Simulation summary

r²SCAN gives Li<sub>4</sub>Ge<sub>3</sub>SiO<sub>10</sub> (P1, no. 1) a pressure derivative of the band gap of 36.7 meV/GPa, a calculated V(dE_g/dV) of -2.11 eV, a calculated rate of change of the minimum vertical gap with the natural logarithm of volume of -2.11 eV and a bulk modulus under hydrostatic loading of 57.3 GPa.
r2SCAN+rVV10 predicts that GaZn<sub>2</sub>AgTe<sub>4</sub> (I-42m, no. 121) has a pressure derivative of the band gap of 88.7 meV/GPa, a calculated V(dE_g/dV) of -4.53 eV, a calculated rate of change of the minimum vertical gap with the natural logarithm of volume of -4.53 eV and a bulk modulus under hydrostatic loading of 51.1 GPa.
r2SCAN+rVV10 gives KGdTe4 (P4/nbm) a pressure derivative of the band gap of -19.2 meV/GPa, a calculated V(dE_g/dV) of 0.54 eV, a calculated rate of change of the minimum vertical gap with the natural logarithm of volume of 1.13 eV, a d(log moment)/d(log volume) of 0.01 and a bulk modulus under hydrostatic loading of 27.9 GPa.
r²SCAN gives Y6MnSi2S14 (P3) a pressure derivative of the band gap of -37.9 meV/GPa, a calculated V(dE_g/dV) of 2.70 eV, a calculated rate of change of the minimum vertical gap with the natural logarithm of volume of 2.60 eV, a d(log moment)/d(log volume) of 0.02 and a bulk modulus under hydrostatic loading of 71.4 GPa.
r²SCAN gives CrAl<sub>2</sub>S<sub>4</sub> (I-4, no. 82) a pressure derivative of the band gap of -26.4 meV/GPa, a calculated V(dE_g/dV) of 1.13 eV, a calculated rate of change of the minimum vertical gap with the natural logarithm of volume of 1.18 eV, a d(log moment)/d(log volume) of 0.09 and a bulk modulus under hydrostatic loading of 42.9 GPa.
r2SCAN+rVV10 gives C<sub>10</sub>H<sub>12</sub>O<sub>4</sub>N<sub>2</sub> (P-1, no. 2) a pressure derivative of the band gap of -138 meV/GPa, a calculated V(dE_g/dV) of 2.18 eV, a calculated rate of change of the minimum vertical gap with the natural logarithm of volume of 2.26 eV and a bulk modulus under hydrostatic loading of 15.8 GPa.
r²SCAN predicts that KHo(CO3)2 (C2/c) (remark: 4f levels left out) has a pressure derivative of the band gap of 39.2 meV/GPa, a calculated V(dE_g/dV) of -2.37 eV, a calculated rate of change of the minimum vertical gap with the natural logarithm of volume of -2.37 eV and a bulk modulus under hydrostatic loading of 60.5 GPa.
r2SCAN+U gives CrIn<sub>2</sub>F<sub>6</sub> (P-1, no. 2) a pressure derivative of the band gap of -5.5 meV/GPa, a calculated V(dE_g/dV) of 0.25 eV, a calculated rate of change of the minimum vertical gap with the natural logarithm of volume of 0.11 eV, a d(log moment)/d(log volume) of 0.03 and a bulk modulus under hydrostatic loading of 45.9 GPa.
r²SCAN gives BiZrSbO6 (P-31c) a pressure derivative of the band gap of -13.7 meV/GPa, a calculated V(dE_g/dV) of 1.83 eV, a calculated rate of change of the minimum vertical gap with the natural logarithm of volume of 1.83 eV and a bulk modulus under hydrostatic loading of 133 GPa.
r²SCAN predicts that RuSrSbO<sub>6</sub> (P312, no. 149) has a pressure derivative of the band gap of -1.6 meV/GPa, a calculated V(dE_g/dV) of 0.15 eV, a calculated rate of change of the minimum vertical gap with the natural logarithm of volume of -0.07 eV, a d(log moment)/d(log volume) of 0.05 and a bulk modulus under hydrostatic loading of 92.9 GPa.
r²SCAN gives V<sub>2</sub>GaLaO<sub>8</sub> (P-3m1, no. 164) a pressure derivative of the band gap of 21.7 meV/GPa, a calculated V(dE_g/dV) of -2.47 eV, a calculated rate of change of the minimum vertical gap with the natural logarithm of volume of -2.23 eV and a bulk modulus under hydrostatic loading of 114 GPa.
r2SCAN+rVV10 gives AuCa<sub>8</sub>Sb<sub>5</sub> (I-4, no. 82) a pressure derivative of the band gap of -16.9 meV/GPa, a calculated V(dE_g/dV) of 0.70 eV, a calculated rate of change of the minimum vertical gap with the natural logarithm of volume of 0.56 eV and a bulk modulus under hydrostatic loading of 41.7 GPa.